Simulation summary

According to DFT-HSE06, the C-Al pair (C_O–Al_Zr) in baddeleyite (O2Zr) (charge +2, spin 1/2, on the O site with 3 Zr at a mean 2.09 Å, about C1 symmetry, nucleus: Zr with 7 O at 2.03 to 2.36 Å, 3.41 Å from the atom with the most spin) has a quadrupole coupling eQVzz/h of ⁹¹Zr of -37.3 MHz, a field-gradient asymmetry η of 0.41, a net spin on the atom (in its Voronoi cell) of 0.010 electrons, a net s spin on the atom (in its PAW sphere) of 0.002 electrons and a net d spin on the atom (in its PAW sphere) of 0.006 electrons.

According to r2SCAN on HSE06 geometries, the Zr-Ca pair (Zr_Al–Ca_Al) in sapphire (Al2O3) (charge +1, spin 1/2, about C1 symmetry, nucleus: Zr with 6 O at 2.01 to 2.09 Å, part of the defect, 5.37 Å from the atom with the most spin) has a quadrupole coupling eQVzz/h of ⁹¹Zr of -27.8 MHz and a net spin on the atom (in its Voronoi cell) of 0.000 electrons.

According to PBEsol on HSE06 geometries, the vacancy-Si pair (V_O–Si_Hf) in HfO4Zr in Pc (polar orthorhombic phase, Hf and Zr in alternate (001) planes, charge -1, spin 1/2, on the O site with 2 Hf and 1 Zr at a mean 2.11 Å, about C1 symmetry, nucleus: Zr with 7 O at 2.09 to 2.29 Å, 3.12 Å from the atom with the most spin) has a quadrupole coupling eQVzz/h of ⁹¹Zr of 18.6 MHz and a net spin on the atom (in its Voronoi cell) of 0.103 electrons.

At the DFT-HSE06 level, the Na-Zr pair (Na_i–Zr_Si) in quartz (O2Si) in P3_221 (charge 0, spin 1/2, about C1 symmetry, nucleus: Zr with 4 O at 1.97 to 2.06 Å, part of the defect and with the most spin) (remark: not checked against measurements; this charge is never the stable one) shows a quadrupole coupling eQVzz/h of ⁹¹Zr of 66.5 MHz and a field-gradient asymmetry η of 0.55.

At the r2SCAN on HSE06 geometries level, Ti on Al's site next to Zr on Al's site in wurtzite AlN in P63mc (charge +1, spin 1/2, about Cs symmetry, nucleus: Zr with 5 N at 2.03 to 2.87 Å, part of the defect, 3.12 Å from the atom with the most spin) (remark: not checked against measurements) shows a quadrupole coupling eQVzz/h of ⁹¹Zr of -20.1 MHz.

According to PBEsol on HSE06 geometries, Y on Zr's site in ZrSiO4 in I41/amd (charge +1, spin 1, about C1 symmetry, nucleus: Zr with 8 O at 2.06 to 2.31 Å, 7.08 Å from the atom with the most spin) has a quadrupole coupling eQVzz/h of ⁹¹Zr of -23.9 MHz and a net spin on the atom (in its Voronoi cell) of -0.010 electrons.

At the r2SCAN on HSE06 geometries level, the Zr-Lu pair (Zr_Hf–Lu_Hf) in baddeleyite-type HfO2 (charge +1, spin 1, about C1 symmetry, nucleus: Zr with 7 O at 2.07 to 2.18 Å, part of the defect, 3.69 Å from the atom with the most spin) shows a quadrupole coupling eQVzz/h of ⁹¹Zr of -36.4 MHz and a net spin on the atom (in its Voronoi cell) of -0.019 electrons.